Simulation summary

compound	symmetry	functional	rms group velocity of electrons at the Fermi energy [10⁵ m/s]	unscreened plasma frequency along a [eV]	plasma frequency for light polarized along b [eV]	plasma frequency for light polarized along c [eV]
Ag2PSe4	I-42m	r²SCAN	2.64	2.07	2.07	2.29